First-principles data

r2SCAN predicts that tetragonal Ba5Ho8Zn4O21 in I4/m has an electron eff. mass (ab plane) of 5.8 m0 and a conduction-band effective mass along c of 1.0 m0.

r2SCAN predicts that rhombohedral K2PuSi2O6 in R-3m has an electron eff. mass (ab plane) of 37 m0 and a conduction-band effective mass along c of 31 m0.

r2SCAN gives trigonal CsAgPdF6 in P312 an electron eff. mass (ab plane) of 7.6 m0 and a conduction-band effective mass along c of 18 m0.

r2SCAN predicts that orthorhombic TlBa2LaO5 in Cmc2_1 has a me* along a of 0.39 m0, an electron effective mass me* along the b direction of 0.46 m0 and a conduction-band effective mass along c of 0.47 m0.

r2SCAN gives monoclinic rubidium metasilicate in P2_1/c an electron effective mass at 25° from the a axis of 0.50 m0 and an electron mass transverse to that direction of 0.47 m0.

r²SCAN+rVV10 gives Ba6Bi2AsP in P21/c an electron effective mass me* along the b direction of 0.21 m0, an electron effective mass at 4° from the a axis of 0.22 m0 and a me* at 4° from the ab-plane normal of 0.27 m0.

r2SCAN predicts that orthorhombic SrAlO(BO3) in Pccn has a conduction-band effective mass along c of 0.42 m0, a me* along a of 0.56 m0 and an electron effective mass me* along the b direction of 0.60 m0.

r²SCAN+U gives monoclinic CoCrO4·H2O in C2/c an electron mass 4° off the [101] direction of 3.5 m0, an electron mass 2° off the [10−1] direction of 3.7 m0 and an electron effective mass me* along the b direction of 3.9 m0.

r²SCAN+rVV10 gives orthorhombic FrTbCdSe3 in Cmcm a conduction-band effective mass along c of 0.26 m0, a me* along a of 0.26 m0 and an electron effective mass me* along the b direction of 0.31 m0.

r²SCAN+U+rVV10 gives monoclinic Mn(N2H5)Cl3·2H2O in P2_1/c an effective electron mass along a* of 0.51 m0, a conduction-band effective mass along c of 0.62 m0 and an electron effective mass me* along the b direction of 0.82 m0.

r²SCAN+rVV10 predicts that Ag2HgGeTeS3 in Cm has an electron effective mass me* along the b direction of 0.11 m0, a me* (4° from [001]) of 0.13 m0 and a conduction-band effective mass 4° off the bc-plane normal of 0.14 m0.

r2SCAN gives tetragonal Ca4ZnO5 in I4 an electron eff. mass (ab plane) of 0.45 m0 and a conduction-band effective mass along c of 0.46 m0.